Simulation summary

- NiZnAl4 [I41/amd]: DFT-LDA calculated band gap 0.00 eV
- SrScCuTe3 (110) [Cmcm], 4.0 Å film: HSE calculated band gap 1.68 eV
- ScTa4Fe5 [P4/mmm]: HSE calculated band gap 0.00 eV
- Sc3SiTe2 (010) [C2/m], 18.0 Å film: r²SCAN calculated band gap 0.00 eV
- Y6N5F (010) [C2/m], 5.2 Å film: r2SCAN+SOC calculated band gap 0.00 eV
- Sc3GeS2, (001) film, about 11 Å thick ({110} on the underlying cubic axes), with Y for the outermost Sc: HSE calculated band gap 0.00 eV
- double perovskite Ca2AlNbO6 (010), 8.1 Å film: r²SCAN calculated band gap 3.09 eV
- Ag2In3 [C2/m]: TM calculated band gap 0.00 eV
- Hf6InGaN [F-43m]: HSE calculated band gap 0.00 eV
- Hf5CN4 (100) [C2/m], 9.2 Å film: HSE calculated band gap 0.00 eV
- SrAu2Al2 [P4/nmm]: r2SCAN+SOC calculated band gap 0.00 eV
- SrMg2H6 (10-11) [P-31m], 10.0 Å film: HSE calculated band gap 4.14 eV
- CaAuGa, thin (100)-oriented layer, about 8 Å thick (on the ordered crystal's own axes), with Y for the outermost Ca: r²SCAN calculated band gap 0.00 eV
- ZnSe [P42/mnm]: HSEsol calculated band gap 2.42 eV [measured: ZnSe (F-43m): band gap 2.71 eV (direct)]
- Hf4CN3 (110) [P4/mmm], 11.3 Å film: HSE12s calculated band gap 0.00 eV
- Zr3Ir2RhGa3 (10-10) [P-62m], 18.6 Å film: HSE calculated band gap 0.00 eV